Computed values

Formula & Space group & Theory & Result \\
\hline
Cu2 Pd1 Y8 & C2/m & r2SCAN & N_4d(E$_{F}$) of Y in states/(eV·Y atom) 0.89; N_4d(E$_{F}$) of Pd in states/(eV·Pd atom) 0.33; N_3d(E$_{F}$) of Cu in states/(eV·Cu atom) 0.073 \\
La12Ni6Bi & Im-3 & r2SCAN & mean atomic volume 28.6 A^3/atom \\
B2 Mg2 Rh5 Si1 & P4/mbm & r2SCAN & ω$_{p}$ 2.94 eV; root mean square (RMS) electron velocity on the Fermi surface 4.86 ×10⁵ m/s; ρ$_{0}$ × λ 29.9 ×10⁻¹⁶ Ω m²; lowest plasma frequency ω$_{p}$ 2.60 eV; maximum plasma frequency 3.52 eV; resistivity × MFP along the best axis 21.8 ×10⁻¹⁶ Ω m² \\
La1 Np1 O6 Rb2 & Fm-3m & r2SCAN & V$_{zz}$ at the Rb nucleus 0.00 ×10²¹ V/m²; V$_{zz}$ at the La nucleus 0.00 ×10²¹ V/m²; V$_{zz}$ at the Np nucleus 0.00 ×10²¹ V/m²; V$_{zz}$ at the O nucleus 3.10 ×10²¹ V/m²; O-site field-gradient asymmetry parameter 0.00; magnitude of e²qQ/h at the O site 1.92 MHz \\